DFT results

SnSb2Te4 (space group R-3m), sheet, 2 layers | hybrid DFT (HSE06) | CBM depth below vacuum 4.32 eV
Hf4Ti2C3N3 (space group C2/m), B substituting for C (next to 2 Hf and 4 Ti), 16.7% B | DFT (r2SCAN) | mean density of states in a window of roughly ±0.4 eV centred on EF 0.232 states/eV per atom
MgZnO2 (space group Cm) | DFT (PBEsol) | lattice parameter along the a axis 11.71 angstrom | unit-cell parameter b 3.270 angstrom | unit cell dimension c 5.612 angstrom | ρ_calc 4.262 g/cm^3 | avg. NN distance rNN 1.968 angstrom | lattice angle β of the conventional cell 118.1 degrees
tetragonal Ti3NbN4 (space group I4/mmm, no. 139), (100) surface, film thickness 10.7 Å | optB88-vdW | calculated E_gap 0.00 eV
monoclinic ordered Al0.75In0.25P0.25As0.75 (space group Pm, no. 6), gallium substitutional on aluminum (Ga_Al) (next to 4 As), 1 in every 12 substituted | DFT (PBEsol) | calculated max. energy gap near EF 1.228 eV | calculated electronic gap between occupied and empty levels 1.228 eV
monoclinic ordered SnSi0.5Ge1.5N4 (space group Pm, no. 6) | optB86b-vdW (remark: doubtful: it includes the strain energy of another functional's geometry) | energy of mixing ΔE_mix (reference states: SnGe2N4 and SnSi2N4, both in space group Pm) 12.88 meV atom⁻¹
trigonal ordered Ge0.25Si0.75 (space group P3m1, no. 156), indium substitutional on silicon (In_Si) (site 8 of 12), 1 in every 48 substituted | DFT (PBE) (remark: doubtful) | total magnetic moment per cell 0.461 μB | max. atomic spin moment ms 0.095 μB
rhombohedral ordered GaSe0.5S0.5 (space group R3m, no. 160), 2D form, 1-layer slab | PBE0@PBE | calculated Eg (direct) 3.923 eV
h-ScN (space group P63/mmc), Sb substituting for N, 1 in 16 | r²SCANh | calculated max. energy gap near EF 0.903 eV | calculated electronic gap between occupied and empty levels 0.903 eV [measured: undoped ScN (Fm-3m): band gap = 0.9 eV]
tetragonal In2GaP3 (space group I-4m2, no. 119), (100) surface, film thickness 4.0 Å | RPBE | ionization potential 5.26 eV
hexagonal ZrMo2N3 (space group P6322, no. 182), (10-10) surface, film thickness 8.7 Å | DFT (LDA) | workfunction 3.50 eV
NaC (space group Immm) | r²SCAN+D3(BJ) | ⟨ε∞⟩ 2.523 | static refractive index n(0) averaged over directions 1.588
cubic CsRbSnI6 (space group F-43m, no. 216) | revTPSS | CBM effective mass 0.24 m_0
hexagonal HfN (space group P63/mmc, no. 194), (10-10) surface, film thickness 10.9 Å | AM05 (remark: doubtful: it includes the strain energy of another functional's geometry) | surface formation energy 2.51 J m⁻²
2H-SnS2 (space group P-3m1), Sb substituting for Sn, under -1.2% of biaxial strain in the (0001) plane, 1 in 9 | PBE+D3(BJ) (remark: doubtful) | total magnetic moment per cell 0.480 μB | max. atomic spin moment ms 0.073 μB
sudburyite (PdSb) (space group P63/mmc, no. 194), (10-10) surface, film thickness 3.6 Å | DFT (PBE) | workfunction 4.99 eV